ωB97M-V//ωB97X-D3(BJ) run on gas-phase reaction Hf(CH3O)3Cp + Si(NH2)4 → Hf(NHSi(NH2)3)(CH3O)3 + CpH, second reactant: a molecular model of an amino group; surface modeled: silicon nitride (remark: not checked against measurements; the new group bends back onto the metal, which a surface may not allow) finished: ΔG_r at 1 bar and 200 °C = 24.2 kJ/mol, ΔG_r at 1 bar and 300 °C = 24.0 kJ/mol, ΔG_r at 1 bar and 400 °C = 23.9 kJ/mol